Crystal, Space group, Case, Method, Remark, Result
beta-GaSe, "P63/mmc, no. 194", hydrogen interstitial, r2SCAN+rVV10 with HSE06 band edges, -, zero-phonon line energy E_ZPL for capture of a hole by the defect with charge 0 1.12 eV; relaxation energy for hole capture in charge state 0 1.53 eV
monoclinic Ba4Ga2O7, "P21/c, no. 14", "oxygen vacancy, reduced coordinates (0.01, 0.66, 0.18), position 4e", r2SCAN with HSE06 band edges, further charges may be stable, zero-phonon line energy E_ZPL for capture of a hole by the defect with charge 0 2.79 eV; relaxation energy for hole capture in charge state 0 1.20 eV; average phonon energy for hole capture in charge state 0 43 meV; Huang–Rhys factor (lower bound) for hole capture in the 0 charge state 27.6; classical hole capture barrier from the configuration coordinate diagram (initial charge 0) 0.53 eV; emission peak energy for radiative hole capture in charge state 0 1.59 eV